Calculated properties

Compound; Symmetry; Theory; Remark; Mixing energy relative to SnTe and CaTe in the Fm3̄m structure [meV atom⁻¹]
Ca₃SnTe₄; Pm3̄m, No. 221; SG4; doubtful: the cell and its end members may not have kept one structure; 20.02